Computed values

Formula  Symmetry  Case  Method  Remark  Result  expt.
Sc₂CoAs  Amm2  +2.4% (010) biaxial strain, out-of-plane dimension fixed  r2SCAN meta-GGA  -  density of states within about 0.2 eV of the Fermi energy 0.624 states/eV per atom; mean magnitude of the group velocity on the Fermi surface 1.898 10⁵ m/s; E_strain 15.50 meV/atom; average in-plane normal stress (+ tensile, − compressive) 5.758 GPa  -
C₆H₅N₃OSe  P2₁  at a pressure of 6 GPa  HSE06+D3(BJ)  -  computed lowest direct band-gap energy E_dir 2.879 eV  -
Si  -  -  DFT (PBEsol)  -  GH 61.62 GPa; VRH-averaged elastic modulus E 151.6 GPa; elastic stiffness coefficient c11 156.4 GPa; elastic stiffness coefficient c12 62.38 GPa; elastic stiffness coefficient c44 73.84 GPa  shear modulus 64 GPa (300 K), Young's modulus 160 GPa (298 K), C11 167.5 GPa (diamond), C12 63.9 GPa (cubic, single crystal, 298 K), C44 79.62 GPa (cubic, single crystal, 298 K)
FeNiF₆  R3̄  keeping the FePdF₆ lattice  MVS  doubtful: the cells may be in different spin or electronic states, so their differences needn't come from the stated change  density of states within about 0.2 eV of the Fermi energy 0.198 states/eV per atom; spin polarisation in the vicinity of the Fermi level 93.05 %  -